With r²SCAN, we obtain for Zr5Cu3 (space group P4/mmm) a shear modulus of 44.7 GPa, a Young's modulus of 119 GPa, a Poisson ratio of 0.33, a density of 7.13 g/cm³, a hydrostatic bulk modulus of 116 GPa and a universal anisotropy index of 0.55.
With r²SCAN+rVV10, we obtain for BaSr2Al2Sb4 (space group C2/m) a shear modulus of 18.2 GPa, a Young's modulus of 46.3 GPa, a Poisson ratio of 0.28, a density of 4.82 g/cm³, a hydrostatic bulk modulus of 34.1 GPa and a universal anisotropy index of 0.55.
With r²SCAN+rVV10, we obtain for C9H7NaO7 (space group P-1) a shear modulus of 11.5 GPa, a Young's modulus of 30.1 GPa, a Poisson ratio of 0.31, a density of 1.81 g/cm³, a hydrostatic bulk modulus of 20.9 GPa and a universal anisotropy index of 5.3.
With r²SCAN+U, we obtain for V4OF11 (space group P1) a shear modulus of 40.3 GPa, a Young's modulus of 83.1 GPa, a Poisson ratio of 0.03, a density of 3.56 g/cm³, a hydrostatic bulk modulus of 23.7 GPa and a universal anisotropy index of 3.6.
With r²SCAN, we obtain for HfTiZnC (space group R3m) a shear modulus of 58.8 GPa, a Young's modulus of 153 GPa, a Poisson ratio of 0.30, a density of 8.51 g/cm³, a hydrostatic bulk modulus of 126 GPa and a universal anisotropy index of 5.3.
With r²SCAN+rVV10, we obtain for La6GeAs3S2 (space group C2/m) a shear modulus of 43.0 GPa, a Young's modulus of 108 GPa, a Poisson ratio of 0.25, a density of 5.84 g/cm³, a hydrostatic bulk modulus of 72.5 GPa and a universal anisotropy index of 1.0.
Calculations on C12H16Br2N2Na2O7S2 (space group C2) with r²SCAN+rVV10 yield a shear modulus of 7.2 GPa, a Young's modulus of 18.4 GPa, a Poisson ratio of 0.27, a density of 2.01 g/cm³, a hydrostatic bulk modulus of 11.1 GPa and a universal anisotropy index of 1.8.
With r²SCAN, we obtain for Nb6O13 (space group C2/m) a shear modulus of 54.7 GPa, a Young's modulus of 149 GPa, a Poisson ratio of 0.36, a density of 4.90 g/cm³, a hydrostatic bulk modulus of 173 GPa and a universal anisotropy index of 0.89.
With r²SCAN, we obtain for Ti3Pd4Sb4 (space group I-42m) a shear modulus of 40.2 GPa, a Young's modulus of 108 GPa, a Poisson ratio of 0.35, a density of 7.55 g/cm³, a hydrostatic bulk modulus of 117 GPa and a universal anisotropy index of 0.49.
Calculations on C3H4BN2Cl3 (space group P-1) with r²SCAN+rVV10 yield a shear modulus of 7.4 GPa, a Young's modulus of 18.9 GPa, a Poisson ratio of 0.28, a density of 1.81 g/cm³, a hydrostatic bulk modulus of 13.5 GPa and a universal anisotropy index of 2.6.
Calculations on ordered Ba0.5Sr1.5Ag (space group C2/m) with r²SCAN yield a shear modulus of 9.1 GPa, a Young's modulus of 23.3 GPa, a Poisson ratio of 0.28, a density of 4.03 g/cm³, a hydrostatic bulk modulus of 17.1 GPa and a universal anisotropy index of 0.29.
With r²SCAN, we obtain for Nb2PtZn3 (space group P63/mmc) a shear modulus of 89.6 GPa, a Young's modulus of 231 GPa, a Poisson ratio of 0.29, a density of 10.6 g/cm³, a hydrostatic bulk modulus of 183 GPa and a universal anisotropy index of 0.02.
Calculations on LaY2Mg3Ir3 (space group Amm2) with r²SCAN yield a shear modulus of 38.6 GPa, a Young's modulus of 102 GPa, a Poisson ratio of 0.32, a density of 8.45 g/cm³, a hydrostatic bulk modulus of 92.9 GPa and a universal anisotropy index of 0.32.
With r²SCAN, we obtain for Y3RhPtIn3Ge (space group P-6) a shear modulus of 49.2 GPa, a Young's modulus of 127 GPa, a Poisson ratio of 0.29, a density of 8.31 g/cm³, a hydrostatic bulk modulus of 99.1 GPa and a universal anisotropy index of 0.48.
With r²SCAN, we obtain for LaInWO6 (space group P-31c) a shear modulus of 48.0 GPa, a Young's modulus of 129 GPa, a Poisson ratio of 0.34, a density of 6.89 g/cm³, a hydrostatic bulk modulus of 125 GPa and a universal anisotropy index of 0.85.
With r²SCAN, we obtain for YZrZn17 (space group R3m) a shear modulus of 67.4 GPa, a Young's modulus of 166 GPa, a Poisson ratio of 0.23, a density of 7.50 g/cm³, a hydrostatic bulk modulus of 103 GPa and a universal anisotropy index of 0.02.
Calculations on Sr2ScInSe5 (space group Cmc2_1) with r²SCAN+rVV10 yield a shear modulus of 25.4 GPa, a Young's modulus of 64.2 GPa, a Poisson ratio of 0.26, a density of 5.09 g/cm³, a hydrostatic bulk modulus of 44.5 GPa and a universal anisotropy index of 0.28.
Calculations on C7H7N2O8Pr (space group P-1) with r²SCAN+rVV10 yield a shear modulus of 13.1 GPa, a Young's modulus of 34.3 GPa, a Poisson ratio of 0.31, a density of 2.55 g/cm³, a hydrostatic bulk modulus of 25.7 GPa and a universal anisotropy index of 3.0.
With r²SCAN, we obtain for Zr2Ru5AlB2 (space group P4/mbm) a shear modulus of 126 GPa, a Young's modulus of 321 GPa, a Poisson ratio of 0.28, a density of 9.19 g/cm³, a hydrostatic bulk modulus of 241 GPa and a universal anisotropy index of 0.06.
With r²SCAN, we obtain for YScNb2Ge2 (space group P4mm) a shear modulus of 51.2 GPa, a Young's modulus of 133 GPa, a Poisson ratio of 0.30, a density of 6.37 g/cm³, a hydrostatic bulk modulus of 112 GPa and a universal anisotropy index of 3.6.
With r²SCAN, we obtain for Ti2ZnGa (space group P4/mmm) a shear modulus of 70.0 GPa, a Young's modulus of 175 GPa, a Poisson ratio of 0.25, a density of 6.17 g/cm³, a hydrostatic bulk modulus of 117 GPa and a universal anisotropy index of 1.0.
Calculations on Ca2TiIr3Ge4 (space group P-4m2) with r²SCAN yield a shear modulus of 31.2 GPa, a Young's modulus of 86.6 GPa, a Poisson ratio of 0.39, a density of 9.00 g/cm³, a hydrostatic bulk modulus of 125 GPa and a universal anisotropy index of 0.48.
With r²SCAN, we obtain for HfZr2Ag (space group P4/mmm) a shear modulus of 50.0 GPa, a Young's modulus of 129 GPa, a Poisson ratio of 0.30, a density of 9.10 g/cm³, a hydrostatic bulk modulus of 106 GPa and a universal anisotropy index of 0.72.
Calculations on MgMnGa4Se8 (space group C2) with r²SCAN+rVV10 yield a shear modulus of 21.8 GPa, a Young's modulus of 55.6 GPa, a Poisson ratio of 0.27, a density of 4.72 g/cm³, a hydrostatic bulk modulus of 40.9 GPa and a universal anisotropy index of 1.2.